Relaxed structures from a DFT study of these cases:
- C on Si's site with added H near the interface of pseudomorphic Si0.75Ge0.25 on Si(001)
- C on Si's site near the interface of pseudomorphic Si0.75Ge0.25 on Si(001)

They can include metastable forms and reference structures, such as a clean host or a free molecule. Learned potentials proposed many of the starting structures, and made any amorphous part.

A periodic cell (CGe30Si209), relaxed in HSE06:
240
Lattice="12.174 0 0 0 12.174 0 0 0 32.9198" pbc="T T T"
Si 7.917 0.597 0.698
Si 11.565 1.854 0.703
Si 3.038 3.031 0.721
Si 6.68 4.287 0.697
Ge 10.344 5.471 0.727
Si 1.831 6.687 0.72
Si 5.469 7.928 0.714
Ge 9.121 9.136 0.724
Ge 0.63 10.308 0.702
Si 4.268 11.567 0.726
Ge 0.014 0.026 2.105
Si 3.657 1.216 2.099
Ge 7.31 2.442 2.096
Si 10.967 3.628 2.125
Si 2.405 4.85 2.072
Si 6.107 6.11 2.063
Si 9.753 7.31 2.134
Si 1.235 8.482 2.127
Si 4.858 9.741 2.101
Si 8.475 10.979 2.107
Si 7.912 6.709 3.45
Si 1.861 0.615 3.494
Si 5.469 1.795 3.481
Si 9.161 3.02 3.502
Si 0.603 4.276 3.478
Ge 4.249 5.499 3.451
Si 11.583 7.893 3.495
Si 3.044 9.145 3.489
Si 6.67 10.355 3.48
Ge 10.311 11.566 3.525
Si 7.297 8.515 4.805
Si 6.089 0.004 4.867
Si 9.71 1.235 4.932
Ge 1.197 2.439 4.902
Ge 4.867 3.627 4.896
Ge 8.53 4.877 4.872
Si 0.005 6.077 4.878
Si 3.613 7.322 4.858
Si 10.987 9.704 4.86
Si 2.477 10.986 4.859
Si 1.826 6.683 6.244
Ge 5.483 7.883 6.226
Ge 9.136 9.077 6.223
Si 4.27 11.634 6.246
Si 7.878 0.627 6.271
Si 11.516 1.834 6.314
Si 3.029 3.051 6.309
Si 6.705 4.253 6.287
Si 10.381 5.463 6.273
Ge 0.638 10.362 6.263
Si 2.425 4.878 7.643
Si 9.723 7.246 7.638
Si 1.239 8.487 7.629
Ge 4.887 9.785 7.629
Si 0 0.03 7.669
Si 3.67 1.253 7.672
Si 7.298 2.443 7.654
Si 10.926 3.662 7.689
Si 6.079 6.051 7.653
Ge 8.525 10.948 7.666
Si 1.839 0.624 9.013
Si 0.609 4.263 9.017
Si 4.257 5.438 9.014
Si 7.906 6.652 8.999
Ge 11.558 7.92 9.018
Si 10.371 11.584 9.048
Si 5.493 1.896 9.052
Si 9.079 3.061 9.066
Ge 3.05 9.114 9.066
Si 6.693 10.316 9.072
Ge 6.117 0.028 10.4
Si 9.723 1.227 10.389
Si 1.257 2.45 10.371
Si 8.418 4.887 10.445
Si 0.027 6.076 10.392
Si 10.947 9.767 10.426
Si 2.381 10.973 10.395
Si 4.897 3.711 10.473
Ge 3.721 7.225 10.498
Ge 7.278 8.438 10.469
Ge 10.316 5.528 11.738
Si 7.929 0.698 11.803
Ge 11.592 1.805 11.757
Si 3.056 3.034 11.766
Si 1.81 6.654 11.8
Si 9.122 9.187 11.787
Si 0.603 10.334 11.781
Ge 4.242 11.512 11.778
Si 6.602 4.525 11.97
Si 5.582 7.602 12.008
Si 7.308 2.559 13.14
Si 2.554 4.88 13.143
Si 9.588 7.325 13.131
Si 1.199 8.498 13.128
Si 3.634 1.206 13.151
Ge 10.996 3.688 13.18
C 6.093 6.065 13.162
Ge 4.892 9.605 13.196
Si 8.502 11.011 13.156
Si 0.009 12.132 13.166
Si 4.533 5.562 14.322
Si 7.637 6.612 14.321
Si 1.834 0.569 14.513
Ge 5.493 1.832 14.527
Si 9.116 3.086 14.537
Si 0.719 4.28 14.516
Ge 11.482 7.922 14.502
Si 10.344 11.557 14.512
Si 2.992 9.091 14.552
Si 6.715 10.354 14.55
Si 4.914 3.744 15.839
Si 8.448 4.92 15.825
Si 3.72 7.263 15.822
Si 7.271 8.46 15.818
Ge 9.72 1.224 15.903
Ge 1.241 2.421 15.905
Ge 0.019 6.072 15.913
Si 10.929 9.765 15.91
Si 2.426 10.937 15.894
Si 6.083 12.149 15.92
Si 3.105 3.099 17.237
Si 10.285 5.482 17.23
Si 1.904 6.685 17.243
Si 5.477 7.924 17.243
Si 9.099 9.085 17.216
Si 7.879 0.59 17.293
Si 11.561 1.833 17.298
Si 6.703 4.271 17.259
Si 0.598 10.352 17.258
Si 4.247 11.559 17.26
Si 3.672 1.244 18.598
Si 7.296 2.439 18.628
Si 10.92 3.668 18.615
Si 2.447 4.874 18.633
Si 6.087 6.098 18.616
Si 9.736 7.301 18.615
Si 1.248 8.518 18.596
Si 4.866 9.739 18.622
Si 8.502 10.916 18.608
Si 12.173 12.171 18.634
Si 1.837 0.629 19.967
Si 5.478 1.829 19.992
Si 9.12 3.039 19.993
Si 0.593 4.273 19.966
Si 4.269 5.486 19.993
Si 7.911 6.698 19.985
Si 11.582 7.905 19.957
Si 3.045 9.136 19.987
Si 6.689 10.339 19.991
Si 10.336 11.543 19.971
Si 6.088 -0.001 21.349
Si 9.732 1.202 21.339
Si 1.207 2.445 21.333
Si 0.001 6.091 21.342
Si 10.965 9.727 21.334
Si 2.442 10.973 21.338
Si 4.869 3.656 21.354
Si 8.516 4.87 21.35
Si 3.653 7.31 21.352
Si 7.303 8.518 21.355
Si 7.912 0.604 22.713
Si 11.56 1.821 22.699
Si 3.033 3.05 22.704
Si 6.694 4.261 22.717
Si 10.347 5.479 22.706
Si 1.825 6.699 22.71
Si 5.478 7.913 22.718
Si 9.138 9.126 22.706
Si 0.612 10.354 22.699
Si 4.262 11.569 22.711
Si 12.173 0.001 24.069
Si 3.647 1.223 24.069
Si 7.305 2.432 24.075
Si 10.954 3.649 24.067
Si 2.431 4.873 24.074
Si 6.085 6.087 24.08
Si 9.74 7.302 24.074
Si 1.217 8.529 24.069
Si 4.87 9.742 24.076
Si 8.526 10.953 24.073
Si 1.824 0.612 25.434
Si 5.475 1.826 25.434
Si 9.131 3.042 25.437
Si 0.605 4.261 25.435
Si 4.258 5.478 25.438
Si 7.915 6.694 25.439
Si 11.566 7.916 25.435
Si 3.042 9.134 25.436
Si 6.698 10.347 25.437
Si 10.349 11.567 25.438
Si 6.085 0 26.798
Si 9.74 1.219 26.804
Si 1.217 2.438 26.801
Si 4.869 3.651 26.8
Si 8.52 4.866 26.802
Si 12.172 6.088 26.8
Si 3.65 7.306 26.797
Si 7.306 8.521 26.801
Si 10.957 9.741 26.802
Si 2.434 10.96 26.799
Si 7.909 0.609 28.163
Si 11.567 1.83 28.168
Si 3.045 3.045 28.165
Si 6.692 4.257 28.166
Si 10.346 5.475 28.164
Si 1.826 6.698 28.163
Si 5.478 7.91 28.159
Si 9.131 9.133 28.166
Si 0.611 10.35 28.163
Si 4.259 11.567 28.165
Si 0.006 0.002 29.527
Si 3.653 1.22 29.532
Si 7.299 2.431 29.532
Si 10.958 3.655 29.537
Si 2.437 4.873 29.526
Si 6.079 6.084 29.526
Si 9.734 7.301 29.524
Si 1.22 8.525 29.528
Si 4.872 9.735 29.52
Si 8.52 10.961 29.53
Si 1.829 0.61 30.896
Si 5.475 1.827 30.904
Si 9.125 3.039 30.894
Si 0.617 4.265 30.895
Si 4.256 5.48 30.9
Si 7.902 6.697 30.885
Si 11.563 7.908 30.88
Si 3.054 9.125 30.89
Si 6.69 10.351 30.89
Si 10.352 11.574 30.887
Si 8.495 4.866 32.242
Si 7.274 8.516 32.246
Si 10.953 9.736 32.225
Si 2.475 10.961 32.246
Si 9.744 1.218 32.266
Si 1.221 2.437 32.261
Si 4.856 3.653 32.269
Si 0.02 6.098 32.254
Si 3.65 7.305 32.272
Si 6.087 12.171 32.266

A periodic cell (CGe30HSi209, charge -1), relaxed in r2SCAN:
241
Lattice="12.174 0 0 0 12.174 0 0 0 32.9198" pbc="T T T"
Si 7.925 0.581 0.701
Si 11.57 1.837 0.705
Si 3.045 3.014 0.721
Si 6.686 4.268 0.701
Ge 10.348 5.456 0.728
Si 1.832 6.664 0.711
Si 5.476 7.907 0.712
Ge 9.129 9.117 0.721
Ge 0.635 10.292 0.698
Si 4.281 11.545 0.717
Ge 0.023 0.006 2.099
Si 3.675 1.191 2.085
Ge 7.317 2.423 2.098
Si 10.972 3.611 2.123
Si 2.412 4.832 2.071
Si 6.112 6.089 2.067
Si 9.757 7.291 2.132
Si 1.233 8.455 2.11
Si 4.865 9.716 2.094
Si 8.487 10.955 2.102
Si 1.886 0.577 3.47
Si 5.479 1.769 3.478
Si 9.169 2.998 3.5
Si 0.612 4.253 3.472
Ge 4.257 5.47 3.451
Si 7.919 6.685 3.451
Si 11.591 7.871 3.49
Si 3.045 9.098 3.465
Si 6.681 10.323 3.47
Ge 10.326 11.535 3.516
Si 7.304 8.489 4.808
Si 2.472 10.926 4.824
Si 9.728 1.201 4.916
Ge 1.238 2.403 4.862
Ge 4.878 3.6 4.892
Ge 8.541 4.853 4.871
Si 0.015 6.056 4.875
Si 3.624 7.291 4.855
Si 10.994 9.679 4.862
Si 6.097 12.14 4.853
Si 1.839 6.654 6.245
Ge 5.492 7.848 6.226
Ge 9.145 9.05 6.223
Si 4.262 11.553 6.197
Si 7.892 0.584 6.252
Si 11.571 1.783 6.255
Si 3.041 3.02 6.3
Si 6.716 4.222 6.28
Si 10.393 5.439 6.269
Ge 0.652 10.324 6.26
Si 3.654 1.16 7.593
Si 7.315 2.398 7.625
Si 11.003 3.603 7.609
Si 2.45 4.856 7.649
Si 9.723 7.222 7.644
Si 1.255 8.456 7.636
Ge 4.892 9.744 7.627
Si 6.092 6.021 7.652
Ge 8.524 10.914 7.669
Si 0.013 12.171 7.656
Si 5.467 1.779 8.944
Si 1.847 0.602 9.002
Si 9.178 2.983 8.951
Si 0.623 4.244 9.009
Si 4.281 5.412 9.027
Si 7.912 6.612 9.012
Ge 11.567 7.889 9.015
Si 10.383 11.547 9.036
Ge 3.066 9.079 9.081
Si 6.696 10.261 9.079
Si 4.892 3.555 10.329
Si 8.525 4.758 10.297
Si 9.742 1.192 10.369
Si 1.279 2.441 10.373
Si 0.016 6.051 10.401
Si 10.956 9.736 10.42
Si 2.391 10.959 10.393
Ge 6.127 12.165 10.383
Ge 3.747 7.205 10.538
Ge 7.264 8.391 10.504
Si 6.751 4.077 11.566
Ge 11.6 1.799 11.743
Ge 10.288 5.493 11.729
Si 7.965 0.59 11.79
Si 3.081 3.075 11.756
Si 1.799 6.667 11.801
Si 9.137 9.128 11.783
Si 0.603 10.336 11.778
Ge 4.226 11.582 11.774
Si 5.527 7.756 12.103
H 6.252 5.58 12.856
Si 3.628 1.263 13.15
Si 7.353 2.437 13.067
Si 9.553 7.288 13.144
Si 1.185 8.511 13.137
Ge 11.002 3.681 13.173
Si 2.581 4.928 13.157
Ge 4.848 9.735 13.224
Si 8.525 10.938 13.151
Si 0.009 12.141 13.162
C 5.955 6.47 13.501
Si 1.827 0.608 14.509
Ge 5.502 1.899 14.501
Si 9.09 3.116 14.502
Si 0.724 4.306 14.502
Si 4.446 5.72 14.47
Si 7.611 6.782 14.468
Ge 11.454 7.931 14.496
Si 10.338 11.573 14.509
Si 2.962 9.147 14.572
Si 6.706 10.414 14.567
Si 4.908 3.806 15.835
Si 8.419 4.959 15.816
Si 6.077 0.049 15.916
Ge 9.706 1.263 15.884
Ge 1.233 2.457 15.902
Ge 0.005 6.093 15.91
Si 3.635 7.361 15.928
Si 7.276 8.586 15.922
Si 10.922 9.787 15.912
Si 2.406 10.989 15.908
Si 3.101 3.132 17.23
Si 10.266 5.507 17.219
Si 7.878 0.637 17.295
Si 11.546 1.866 17.287
Si 6.692 4.306 17.268
Si 1.836 6.736 17.3
Si 5.457 7.981 17.288
Si 9.112 9.164 17.276
Si 0.582 10.387 17.268
Si 4.245 11.601 17.259
Si 12.155 0.037 18.636
Si 3.663 1.28 18.601
Si 7.29 2.477 18.637
Si 10.909 3.699 18.612
Si 2.434 4.902 18.637
Si 6.075 6.133 18.628
Si 9.725 7.33 18.62
Si 1.207 8.567 18.637
Si 8.503 10.986 18.645
Si 4.851 9.794 18.652
Si 1.827 0.659 19.968
Si 5.471 1.859 19.997
Si 9.114 3.072 20
Si 0.583 4.296 19.97
Si 4.257 5.513 19.999
Si 7.902 6.729 19.993
Si 11.552 7.938 19.986
Si 3.028 9.173 20.005
Si 6.683 10.382 20.01
Si 10.334 11.594 20
Si 1.197 2.47 21.34
Si 12.166 6.115 21.35
Si 6.079 0.035 21.365
Si 9.727 1.245 21.361
Si 4.86 3.683 21.359
Si 8.51 4.9 21.358
Si 3.643 7.338 21.358
Si 7.295 8.549 21.362
Si 10.944 9.762 21.354
Si 2.426 11.006 21.35
Si 7.906 0.632 22.726
Si 11.558 1.849 22.716
Si 3.027 3.071 22.71
Si 6.688 4.283 22.722
Si 10.342 5.5 22.715
Si 1.818 6.719 22.716
Si 5.47 7.935 22.722
Si 9.123 9.152 22.722
Si 0.601 10.377 22.711
Si 4.252 11.593 22.72
Si 12.164 0.021 24.081
Si 3.639 1.244 24.078
Si 7.298 2.456 24.086
Si 10.951 3.672 24.08
Si 2.426 4.891 24.079
Si 6.08 6.107 24.084
Si 9.735 7.322 24.081
Si 1.211 8.547 24.075
Si 4.862 9.762 24.081
Si 8.515 10.976 24.086
Si 1.819 0.624 25.443
Si 5.47 1.84 25.442
Si 9.128 3.056 25.445
Si 0.604 4.275 25.444
Si 4.255 5.49 25.442
Si 7.911 6.706 25.444
Si 11.563 7.928 25.441
Si 3.038 9.145 25.441
Si 6.69 10.361 25.445
Si 10.343 11.579 25.447
Si 6.079 0.011 26.806
Si 9.735 1.229 26.811
Si 1.213 2.448 26.808
Si 4.865 3.662 26.806
Si 8.517 4.877 26.808
Si 12.17 6.099 26.807
Si 3.647 7.315 26.802
Si 7.303 8.531 26.805
Si 10.955 9.75 26.807
Si 2.431 10.969 26.805
Si 7.907 0.612 28.169
Si 11.565 1.832 28.172
Si 3.044 3.047 28.17
Si 6.692 4.26 28.17
Si 10.345 5.478 28.169
Si 1.827 6.701 28.168
Si 5.478 7.912 28.163
Si 9.13 9.135 28.169
Si 0.61 10.352 28.168
Si 4.257 11.57 28.171
Si 0.005 0.002 29.53
Si 3.653 1.221 29.537
Si 7.299 2.432 29.536
Si 10.956 3.653 29.539
Si 2.436 4.872 29.53
Si 6.079 6.084 29.529
Si 9.734 7.301 29.527
Si 1.221 8.524 29.531
Si 4.873 9.735 29.523
Si 8.522 10.96 29.531
Si 1.83 0.602 30.899
Si 5.478 1.819 30.907
Si 9.127 3.032 30.898
Si 0.617 4.255 30.895
Si 4.259 5.471 30.902
Si 7.906 6.688 30.888
Si 11.566 7.899 30.882
Si 3.057 9.118 30.892
Si 6.697 10.341 30.89
Si 10.354 11.566 30.89
Si 8.498 4.857 32.247
Si 7.28 8.505 32.247
Si 10.958 9.726 32.227
Si 2.477 10.95 32.246
Si 9.747 1.209 32.268
Si 1.223 2.428 32.263
Si 4.861 3.643 32.271
Si 0.018 6.083 32.251
Si 3.652 7.294 32.271
Si 6.096 12.159 32.264

A periodic cell (CGe30HSi209, charge -1), relaxed in r2SCAN:
241
Lattice="12.174 0 0 0 12.174 0 0 0 32.9198" pbc="T T T"
Si 7.902 0.596 0.696
Si 11.552 1.849 0.702
Si 3.026 3.028 0.721
Si 6.669 4.283 0.7
Ge 10.329 5.467 0.725
Si 1.816 6.68 0.718
Si 5.457 7.924 0.715
Ge 9.108 9.133 0.721
Ge 0.615 10.305 0.699
Si 4.255 11.564 0.726
Ge 12.167 0.017 2.099
Si 3.637 1.21 2.098
Ge 7.29 2.436 2.096
Si 10.945 3.621 2.119
Si 2.387 4.843 2.073
Si 6.086 6.103 2.065
Si 9.728 7.303 2.126
Si 1.209 8.473 2.117
Si 4.838 9.735 2.098
Si 8.454 10.974 2.099
Si 7.888 6.703 3.449
Si 1.836 0.602 3.486
Si 5.449 1.79 3.477
Si 9.138 3.015 3.499
Si 0.578 4.266 3.471
Ge 4.228 5.491 3.45
Si 11.554 7.888 3.483
Si 3.017 9.13 3.475
Si 6.65 10.349 3.474
Ge 10.284 11.563 3.511
Si 7.267 8.509 4.803
Si 10.942 9.7 4.84
Si 2.439 10.962 4.841
Si 9.685 1.224 4.924
Ge 1.164 2.423 4.888
Ge 4.839 3.618 4.889
Ge 8.501 4.868 4.867
Si 12.143 6.068 4.862
Si 3.585 7.314 4.853
Si 6.064 12.169 4.861
Si 1.784 6.678 6.225
Ge 5.452 7.875 6.22
Ge 9.103 9.073 6.217
Ge 0.586 10.357 6.233
Si 4.236 11.598 6.219
Si 7.855 0.614 6.267
Si 11.487 1.824 6.308
Si 2.992 3.034 6.287
Si 6.675 4.241 6.277
Si 10.348 5.457 6.266
Si 3.62 1.21 7.625
Si 7.268 2.43 7.645
Si 2.371 4.862 7.611
Si 6.043 6.04 7.638
Si 9.686 7.242 7.628
Si 1.172 8.488 7.592
Ge 4.86 9.772 7.627
Si 12.135 0.01 7.659
Si 10.888 3.654 7.681
Ge 8.491 10.934 7.667
Si 1.803 0.605 8.998
Si 5.44 1.828 8.988
Si 0.565 4.26 9.013
Si 4.199 5.418 8.965
Si 7.87 6.644 8.988
Ge 11.514 7.914 9.009
Ge 2.973 9.127 9.004
Si 10.337 11.569 9.05
Si 9.044 3.061 9.069
Si 6.67 10.291 9.082
Ge 6.095 0.012 10.397
Si 9.688 1.219 10.385
Si 1.201 2.428 10.352
Si 4.797 3.622 10.361
Si 8.354 4.882 10.446
Si 12.125 6.068 10.392
Ge 3.598 7.231 10.388
Si 10.911 9.752 10.432
Si 2.363 10.965 10.386
Ge 7.24 8.405 10.48
Si 2.999 2.996 11.737
Si 7.901 0.702 11.809
Ge 11.551 1.799 11.755
Si 6.439 4.43 11.82
Ge 10.247 5.539 11.763
Si 1.754 6.649 11.772
Si 9.097 9.161 11.812
Si 0.589 10.328 11.775
Ge 4.235 11.48 11.783
Si 5.416 7.569 11.864
C 5.686 5.912 12.828
Si 3.622 1.189 13.136
Si 7.256 2.582 13.123
Si 2.426 4.834 13.104
Si 1.28 8.522 13.118
Ge 10.933 3.679 13.175
Si 9.717 7.376 13.209
Ge 4.936 9.566 13.181
Si 8.512 11.017 13.157
Si 0.003 12.134 13.161
H 6.577 6.196 13.481
Si 4.376 5.502 14.224
Si 1.832 0.569 14.51
Ge 5.477 1.822 14.521
Si 9.07 3.113 14.541
Si 0.644 4.262 14.51
Ge 11.603 7.968 14.506
Si 3.052 9.105 14.544
Si 10.351 11.569 14.521
Si 6.749 10.336 14.556
Si 8.082 6.784 14.709
Si 4.927 3.765 15.795
Si 3.762 7.248 15.781
Ge 9.727 1.251 15.896
Ge 1.251 2.429 15.9
Ge 0.049 6.084 15.92
Si 10.965 9.784 15.923
Si 2.455 10.944 15.892
Si 6.105 12.148 15.908
Si 8.591 4.923 15.951
Si 7.392 8.57 15.961
Si 3.132 3.112 17.219
Si 6.727 4.294 17.236
Si 1.951 6.688 17.229
Si 5.517 7.928 17.225
Si 7.901 0.606 17.295
Si 11.581 1.843 17.303
Si 10.391 5.46 17.325
Si 9.174 9.182 17.323
Si 0.634 10.367 17.266
Si 4.276 11.565 17.259
Si 0.029 0.014 18.642
Si 3.702 1.258 18.59
Si 7.319 2.464 18.618
Si 2.485 4.88 18.631
Si 6.118 6.11 18.611
Si 9.778 7.319 18.639
Si 1.281 8.52 18.592
Si 4.895 9.738 18.615
Si 11.008 3.656 18.684
Si 8.561 10.993 18.682
Si 1.871 0.645 19.971
Si 5.508 1.842 19.989
Si 9.151 3.052 19.999
Si 0.666 4.269 20.012
Si 4.304 5.495 19.991
Si 7.941 6.711 19.989
Si 11.621 7.917 19.974
Si 3.075 9.146 19.987
Si 6.716 10.354 19.995
Si 10.386 11.596 20.025
Si 10.996 9.743 21.347
Si 2.467 10.981 21.338
Si 6.109 0.01 21.351
Si 9.768 1.242 21.375
Si 1.261 2.445 21.368
Si 4.898 3.665 21.357
Si 8.543 4.882 21.353
Si 0.036 6.099 21.357
Si 3.678 7.317 21.353
Si 7.326 8.529 21.356
Si 7.935 0.615 22.718
Si 11.596 1.849 22.726
Si 3.078 3.055 22.728
Si 6.722 4.269 22.721
Si 10.374 5.49 22.711
Si 1.855 6.709 22.721
Si 5.501 7.922 22.72
Si 9.161 9.136 22.709
Si 0.64 10.368 22.709
Si 4.284 11.579 22.716
Si 0.019 0.012 24.08
Si 3.674 1.225 24.086
Si 7.323 2.439 24.082
Si 10.979 3.67 24.086
Si 2.455 4.88 24.085
Si 6.104 6.093 24.082
Si 9.759 7.311 24.078
Si 1.24 8.538 24.077
Si 4.887 9.749 24.078
Si 8.543 10.96 24.077
Si 1.842 0.62 25.444
Si 5.497 1.83 25.447
Si 9.148 3.049 25.443
Si 0.627 4.276 25.449
Si 4.278 5.485 25.446
Si 7.931 6.7 25.442
Si 11.583 7.924 25.439
Si 3.061 9.142 25.443
Si 6.714 10.352 25.44
Si 10.364 11.573 25.442
Si 6.098 0 26.807
Si 9.75 1.223 26.808
Si 1.226 2.444 26.808
Si 4.879 3.655 26.807
Si 8.529 4.87 26.806
Si 0.01 6.099 26.81
Si 3.661 7.311 26.804
Si 7.316 8.524 26.804
Si 10.966 9.745 26.806
Si 2.445 10.965 26.806
Si 7.919 0.611 28.169
Si 11.574 1.833 28.172
Si 3.052 3.049 28.17
Si 6.7 4.261 28.171
Si 10.353 5.48 28.168
Si 1.836 6.705 28.17
Si 5.486 7.914 28.164
Si 9.137 9.136 28.169
Si 0.617 10.353 28.168
Si 4.267 11.57 28.171
Si 0.004 0.003 29.53
Si 3.653 1.222 29.535
Si 7.299 2.432 29.535
Si 10.956 3.655 29.539
Si 2.437 4.875 29.531
Si 6.079 6.085 29.53
Si 9.733 7.302 29.527
Si 1.221 8.527 29.534
Si 4.872 9.736 29.525
Si 8.521 10.96 29.534
Si 1.825 0.609 30.898
Si 5.472 1.828 30.906
Si 9.123 3.04 30.896
Si 0.613 4.264 30.896
Si 4.254 5.48 30.904
Si 7.9 6.697 30.888
Si 11.56 7.907 30.883
Si 3.051 9.127 30.895
Si 6.688 10.351 30.893
Si 10.349 11.573 30.89
Si 8.485 4.863 32.244
Si 7.265 8.514 32.248
Si 10.943 9.732 32.227
Si 2.462 10.959 32.249
Si 9.733 1.215 32.266
Si 1.21 2.435 32.262
Si 4.848 3.651 32.272
Si 0.007 6.093 32.254
Si 3.639 7.302 32.274
Si 6.075 12.17 32.266
